Computed values

With r2SCAN meta-GGA, we obtain for TiTaC2 (P4/mmm) a bulk modulus B0 of 305 GPa.

With r2SCAN meta-GGA, we obtain for CsCl-type IrGa (Pm-3m) a bulk modulus B0 of 246 GPa.

With r2SCAN meta-GGA, we obtain for KAsO3 (P-1) a bulk modulus B0 of 23 GPa.

Calculations on DyCoSn (Pnma) with DFT (PBEsol) yield a bulk modulus B0 of 101 GPa.

With r2SCAN+rVV10, we obtain for SrMg2Ga2N4 (Cm) a bulk modulus B0 of 132 GPa.

Calculations on VSiO3 (C2/c) with r2SCAN+U yield a bulk modulus B0 of 148 GPa.

Calculations on MgZnSeS (P3m1) with r2SCAN+rVV10 yield a bulk modulus B0 of 64 GPa.

Calculations on Bi3Sb (R3m) with r2SCAN+rVV10 yield a bulk modulus B0 of 36 GPa.

With r2SCAN+rVV10, we obtain for Ba2PdZn (Amm2) a bulk modulus B0 of 22 GPa.

Calculations on SbS2 (C2/m) with r2SCAN+rVV10 yield a bulk modulus B0 of 32 GPa.

With r2SCAN+rVV10, we obtain for Mg3ZnO4 (Pm-3m) a bulk modulus B0 of 177 GPa.

With r2SCAN meta-GGA, we obtain for TiWRe (Cmcm) a bulk modulus B0 of 262 GPa.

With r2SCAN meta-GGA, we obtain for Sr2ScNbO6 (P2_1/c) a bulk modulus B0 of 162 GPa.

Calculations on BiI3-type iron(III) chloride with r2SCAN+U+rVV10 yield a bulk modulus B0 of 20 GPa.

Calculations on SrAgTeF (P4/nmm) with r2SCAN+rVV10 yield a bulk modulus B0 of 55 GPa.

Calculations on Hf2Ta2C3 (C2/m) with r2SCAN meta-GGA yield a bulk modulus B0 of 231 GPa.

With r2SCAN meta-GGA, we obtain for Li3Ho5S8 (R-3m) a bulk modulus B0 of 70 GPa.

With r2SCAN+U, we obtain for CaV2O(PO4)2 (Pnma) a bulk modulus B0 of 100 GPa.

Calculations on Sr2Ag3 (Cmcm) with r2SCAN meta-GGA yield a bulk modulus B0 of 35 GPa.

Calculations on YMg2Cr3S8 (R-3m) with r2SCAN meta-GGA yield a bulk modulus B0 of 78 GPa.

Calculations on FeGeSi30 (P1) with r2SCAN meta-GGA yield a bulk modulus B0 of 96 GPa.

Calculations on HfTa2AlC2 (P63/mmc) with r2SCAN meta-GGA yield a bulk modulus B0 of 216 GPa.

Calculations on ThFe2SiC (Cmcm) with r2SCAN meta-GGA yield a bulk modulus B0 of 144 GPa.

With r2SCAN+rVV10, we obtain for Zn2Si2AsP3 (C2) a bulk modulus B0 of 92 GPa.

With r2SCAN meta-GGA, we obtain for HfTi2N3 (P-3m1) a bulk modulus B0 of 277 GPa.

With r2SCAN+rVV10, we obtain for LaZn3As3 (Pnma) a bulk modulus B0 of 73 GPa.

Calculations on DyTiFe5Co6 (Imm2) with r2SCAN meta-GGA yield a bulk modulus B0 of 156 GPa.

With r2SCAN meta-GGA, we obtain for Sc4Pd2In5 (Pbam) a bulk modulus B0 of 84 GPa.

Calculations on Cd2ZnTe3 (Imm2) with r2SCAN+rVV10 yield a bulk modulus B0 of 46 GPa.

With r2SCAN+D4, we obtain for CuAlGeS4 (I-4) a bulk modulus B0 of 55 GPa.

Calculations on SrLaMgNbO6 (Pc) with r2SCAN meta-GGA yield a bulk modulus B0 of 148 GPa.

With r2SCAN meta-GGA, we obtain for HfTa3Ga2 (Fmm2) a bulk modulus B0 of 183 GPa.